Calculated properties

HSE predicts that a complex of a Hf-on-Al substitution and a Be-on-Al substitution in AlN (charge -1, spin 1/2, about C1 symmetry, nucleus: Al with 4 N at 1.88 to 1.92 Å, 3.0 Å from the atom with the most spin) has a ²⁷Al nuclear quadrupole coupling constant (NQCC) of -1.94 MHz, an EFG asymmetry (V_xx − V_yy)/V_zz of 0.29, an atomic spin population (Voronoi partitioning) of 0.101 electrons, an integrated s spin density inside the atomic PAW sphere of 0.001 electrons, a p contribution to the site's PAW-sphere spin magnetisation of 0.011 electrons and an atomic d spin population ρ_d (PAW sphere) of 0.011 electrons. HSE predicts that a complex of a N-on-O substitution and an Al-on-Hf substitution in HfO₂ (Pca2₁, #29) (charge -1, spin 1/2, on the O site with 3 Hf at a mean 2.10 Å, about C1 symmetry, nucleus: Al with 5 O at 1.92 to 2.09 Å and 1 N at 1.97 Å, part of the defect, 1.97 Å from the atom with the most spin) (remark: the electron may be partly the host's own) has a ²⁷Al nuclear quadrupole coupling constant (NQCC) of -6.81 MHz, an EFG asymmetry (V_xx − V_yy)/V_zz of 0.42, an atomic spin population (Voronoi partitioning) of -0.003 electrons, an integrated s spin density inside the atomic PAW sphere of -0.004 electrons, a p contribution to the site's PAW-sphere spin magnetisation of -0.004 electrons and an atomic d spin population ρ_d (PAW sphere) of 0.001 electrons.